We ran r2SCAN meta-GGA on tetragonal SnHf₅Sb₂ [#140] and found that its average Bader volume of Hf is 17.6 Å3, its average Bader volume of Sn is 25.8 Å3 and its average Bader volume of Sb is 29.1 Å3.
When Y3Ir3Ga [Cmcm] is calculated with r2SCAN meta-GGA, the average Bader volume of Y is 15.3 Å3, the average Bader volume of Ir is 27.4 Å3 and the average Bader volume of Ga is 16.4 Å3.
When trigonal CrMgKF₆ [#163] is calculated with r2SCAN+U, the average Bader volume of K is 20.3 Å3, the average Bader volume of Mg is 4.5 Å3, the average Bader volume of Cr is 7.5 Å3 and the average Bader volume of F is 15.9 Å3.
When monoclinic NpYLi₂Te₄ [#10] is calculated with r2SCAN+rVV10, the average Bader volume of Li is 4.3 Å3, the average Bader volume of Y is 16.4 Å3, the average Bader volume of Np is 23.3 Å3 and the average Bader volume of Te is 46.3 Å3.
We ran r2SCAN meta-GGA on tetragonal PdWHf₂ [#123] and found that its average Bader volume of Hf is 14.2 Å3, its average Bader volume of W is 22.4 Å3 and its average Bader volume of Pd is 21.8 Å3.
When orthorhombic In₄Ag₂EuNa [#38] is calculated with r2SCAN meta-GGA, the average Bader volume of Na is 10.0 Å3, the average Bader volume of Eu is 21.8 Å3, the average Bader volume of Ag is 25.1 Å3 and the average Bader volume of In is 28.2 Å3.
We ran r2SCAN+rVV10 on orthorhombic UPtRbSe₃ [#63] and found that its average Bader volume of Rb is 26.6 Å3, its average Bader volume of Pt is 22.7 Å3, its average Bader volume of U is 19.5 Å3 and its average Bader volume of Se is 30.4 Å3.
When rhombohedral NpCa₃O₆ [#148] is calculated with r2SCAN+U, the average Bader volume of Ca is 12.3 Å3, the average Bader volume of Np is 14.1 Å3 and the average Bader volume of O is 16.6 Å3.
We ran r2SCAN meta-GGA on tetragonal ZnRh₃La₂Ge₄ [#115] and found that its average Bader volume of La is 21.2 Å3, its average Bader volume of Rh is 20.4 Å3, its average Bader volume of Zn is 15.0 Å3 and its average Bader volume of Ge is 17.6 Å3.
When tetragonal Sn₄InPd₁₅ [#123] is calculated with r2SCAN meta-GGA, the average Bader volume of Pd is 16.2 Å3, the average Bader volume of In is 14.7 Å3 and the average Bader volume of Sn is 15.5 Å3.
We ran r2SCAN meta-GGA on rhombohedral OsRb₆F₁₂ [#148] and found that its average Bader volume of Rb is 27.5 Å3, its average Bader volume of Os is 10.6 Å3 and its average Bader volume of F is 18.6 Å3.
When rhombohedral Ba₈PN₃I₄ [#166] is calculated with r2SCAN+rVV10, the average Bader volume of Ba is 28.7 Å3, the average Bader volume of P is 38.3 Å3, the average Bader volume of N is 23.9 Å3 and the average Bader volume of I is 48.9 Å3.
We ran r2SCAN meta-GGA on monoclinic Al₂CuY₈ [#12] and found that its average Bader volume of Y is 23.1 Å3, its average Bader volume of Cu is 36.3 Å3 and its average Bader volume of Al is 40.7 Å3.
We ran r2SCAN+rVV10 on triclinic C₁₆H₁₈Cl₂O₂Sn [#2] and found that its average Bader volume of Sn is 15.1 Å3, its average Bader volume of H is 6.7 Å3, its average Bader volume of C is 10.6 Å3, its average Bader volume of O is 12.6 Å3 and its average Bader volume of Cl is 34.7 Å3.
When orthorhombic Ag₅TlTe₄ [#71] is calculated with r2SCAN+rVV10, the average Bader volume of Tl is 27.1 Å3, the average Bader volume of Ag is 23.0 Å3 and the average Bader volume of Te is 32.7 Å3.
We ran r2SCAN meta-GGA on monoclinic Bi₂Zr₅ [#15] and found that its average Bader volume of Zr is 20.4 Å3 and its average Bader volume of Bi is 31.3 Å3.